{"compound": "Ba₄N₂Br", "space_group": "No. 166", "method": "r²SCAN+rVV10", "remark": "the crystal is unstable", "energy given off on taking up solid Mg [eV per Mg atom]": 0.36}